Simulation summary

Within PBE0-D3(BJ), the gas-phase reaction RhI3 → RhI2 + I is found to have a Rh-I distance to the leaving ligand in the reactant of 2.460 Å, a total Wiberg-Mayer bond order to the leaving ligand of 0.93, a relaxed force constant of the bond that breaks of 204 N/m, a Bader charge on the leaving ligand in the reactant of -0.08 e and an electronic dissociation energy to unrelaxed fragments of 237 kJ/mol.